{"formula": "Ga1 Mg1 Pd4 Zn2", "sg": "#123", "case": "neutral Zn vacancy (next to 4 Ga and 8 Pd), 32-atom cell, chemical potentials of the pure elements", "xc": "PBEsol", "formation energy [eV]": 1.20}
{"formula": "K2 Pd1 Se2", "sg": "#71", "case": "neutral Se antisite on the Pd site, 35-atom cell, chemical potentials of the pure elements", "xc": "r2SCAN", "formation energy [eV]": 0.80}